Simulation summary

| crystal | space group | system | method | remark | thermopower at 900 K for a doping level of 1e+18 cm⁻³ [uV/K] | thermopower at 900 K for a doping level of 1e+19 cm⁻³ [uV/K] | thermopower at 900 K for a doping level of 1e+20 cm⁻³ [uV/K] | thermopower at 900 K for a doping level of 1e+21 cm⁻³ [uV/K] |
|---|---|---|---|---|---|---|---|---|
| Ba₄N₄Zr | P1̄, No. 2 | electrons | r2SCAN+SOC | - | -652 | -458 | -264 | -102 |
| β-molybdenum(VI) oxide | - | electrons | HSE06+SOC | - | -730 | -532 | -334 | -140 |
| quicklime | Pm3̄m, No. 221 | holes | r2SCAN+SOC | - | 773 | 575 | 379 | 202 |
| Ag₂CdSe₂SnTe₂ | Fmm2, No. 42 | holes | r2SCAN+SOC | The undoped crystal's own electrons and holes change the coefficient by 10 μV/K or more up to 10¹⁹ per cm³ at 300 K, up to 10²⁰ at 600 K and up to 10²⁰ at 900 K, and the second set's often at heavier doping and lower temperature too. Those values, of which some even have their sign reversed, hang on the gap, and on giving electrons and holes the same relaxation time. r2SCAN usually makes a gap too narrow. HSE06 gives these bands a gap of 0.35 eV | -33 | 7 | 202 | 116 |